Computed values

Calculations on the hydrogen interstitial adjacent to tungsten replacing hafnium (H_{i}–W_{Hf}) in monoclinic hafnium(IV) oxide (charge 0, spin 1/2, about C1 symmetry, nucleus: Hf with 7 O at 2.06 to 2.25 Å, 3.5 Å from the atom with the most spin) with PBEsol on HSE06 geometries (remark: hardly checked against measurements for such a metal; the isotropic part lacks core polarization) yield an isotropic hyperfine coupling constant of ¹⁷⁷Hf of 11.0 MHz and a ¹⁷⁷Hf dipolar HFC A_dip (A∥ = A_iso + 2A_dip) of -0.28 MHz.